Computed values

r²SCAN on r²SCAN+rVV10 geometries predicts that a surface O atom (bonded to Si, and to Si of the adsorbate; 0.9 Å below the adsorbate-free surface's top heavy atom) beside reacted SiF4 (split into F3Si (on O) and F (on Si)) on dried amorphous SiO2, with strained, exposed Si and 1.4 free OH per nm² (coverage 0.69 per nm²) (remark: one small patch, and a learned potential made the glass; the surface is metastable, as it has a lower form; other products may be lower) has a net Bader charge of the oxygen atom in the ground state of -1.62 e and a Bader atomic charge q(O) in the core-hole final state, hole charge counted of -0.89 e.